Computed values

CaPdP2O7 [Imma] | r2SCAN (remark: without LO-TO splitting) | highest Γ-point phonon frequency: 1243 cm⁻¹
IrTa(PO4)3 [P1, No. 1] | r2SCAN (remark: without LO-TO splitting) | highest Γ-point phonon frequency: 1223 cm⁻¹
PrP5 [P2_1/m, No. 11] | r2SCAN (remark: without LO-TO splitting) | highest Γ-point phonon frequency: 500 cm⁻¹
KAgP2O6 [P2_1/c, No. 14] | r2SCAN (remark: without LO-TO splitting) | highest Γ-point phonon frequency: 1270 cm⁻¹